1. gas-phase ligand exchange InF3 + Si(CH3)3(N(CH3)2) → In(N(CH3)2)F2 + SiF(CH3)3: ωB97X-D3(BJ) length of the reacting In–F bond in the first reactant 1.92 Å, Mayer's bond order for the reacting indium-fluorine bond in the first-listed reactant 0.91, Hirshfeld charge of In in the first reactant 0.99 e, Si–N bond length (reacting bond, second reactant) 1.74 Å, Mayer bond order in reactant 2 of the Si–N bond involved in the reaction 1.07, silicon partial charge in reactant 2 (Hirshfeld scheme) 0.41 e